First-principles data

beta′-Ni2TiAl, neutral Al-on-Ni antisite (AlNi), 32-atom cell / GGA-PBEsol / electronic DOS in a window of about ±0.4 eV centered on the Fermi energy 0.718 states/eV per atom
HfZr2AlC4 (space group Pmmm, #47), Nb-for-Zr substitution (NbZr), 12.5% Nb / r²SCAN / cell parameter a 3.255 Å / lattice constant b 4.598 Å / cell length c 6.481 Å / mean dopant–neighbour distance over the 6 closest atoms 2.247 Å / relative change in volume per atom -1.290 %
ordered Sn0.125Si0.375Ge0.5 (space group Amm2, #38), Bi-for-Ge substitution (BiGe) (next to 2 Si and 2 Sn), 1 in 16 / PET-OMat-S (machine-learned potential) / ΔE_sub 1.28 eV
(100) perovskite yttrium orthochromite surface, 8.3 Å film / GGA-PBEsol (remark: not the ground state) / average distance from each atom to its closest neighbor 1.976 Å / height difference between the highest and lowest nuclei in the film 7.297 Å / minimum atomic pair distance r_min 1.860 Å